DFT results

[DFT-r2SCAN] CoPt4Cu2 (Cmmm, orthorhombic): interband part of Im ε(ω) at a photon energy of 3 eV = 12, interband part of Im ε(ω) at a photon energy of 5 eV = 4.8
[DFT-r2SCAN] Ca2Cu2Ga (Immm, orthorhombic): orbital-resolved DOS at EF for Ca 3d (eV⁻¹ per Ca atom) = 0.36, orbital-resolved DOS at EF for Cu 3d (eV⁻¹ per Cu atom) = 0.094, orbital-resolved DOS at EF for Ga 4s (eV⁻¹ per Ga atom) = 0.026, orbital-resolved DOS at EF for Ga 4p (eV⁻¹ per Ga atom) = 0.73
[DFT-r2SCAN] Zn7Ga2 (P-31m): spectral width of the indefinite-permittivity range = 0.00 eV, average interband dielectric loss factor ε″ over the 800–2500 nm band = 59
[DFT-r2SCAN] Ba2RhAg (Amm2, orthorhombic): NN Rh–Ag separation = 2.76 Å, NN Ba–Rh separation = 3.27 Å, NN Ba–Ag separation = 3.28 Å
[DFT-r2SCAN] EuOF (R-3m, rhombohedral): 2p orbital population per F atom (occupied states) = 5.5, barycentre of the filled part of the F 2p band referenced to the valence band edge Ev = -4.56 eV
[DFT-r2SCAN] Ti2Pd2Pt5 (C2/m, monoclinic): average QTAIM charge of Ti = 1.64 e, average QTAIM charge of Pd = -0.19 e, average QTAIM charge of Pt = -0.58 e
[DFT-r2SCAN] K2InGaO4 (I-4, tetragonal): 3p orbital population per K atom (occupied states) = 5.9, barycentre of the filled part of the K 3p band referenced to the valence band edge Ev = -11.82 eV, 5s orbital population per In atom (occupied states) = 0.6, barycentre of the filled part of the In 5s band referenced to the valence band edge Ev = -4.24 eV, 5p orbital population per In atom (occupied states) = 0.8, barycentre of the filled part of the In 5p band referenced to the valence band edge Ev = -2.15 eV
[r²SCAN+U] CsYPuI6 (P312, trigonal): distance to the convex hull = 16 meV atom⁻¹, crystal density = 4.19 g/cm3